First-principles data

Cu2CdTiS4 (I-42m) was studied in DFT (PBEsol), where its VRH shear modulus G equals 18.43 GPa, its VRH-averaged elastic modulus E equals 51.48 GPa, its stiffness matrix element C11 equals 100.4 GPa, its stiffness matrix element C12 equals 76.64 GPa and its stiffness matrix element C13 equals 73.05 GPa. Within PET-OMAD-S (machine-learned potential), the neutral H interstitial in GeSi₅N₈ (I4̄) (56-atom cell, from the pure elements) is found to have an E_form of 0.31 eV.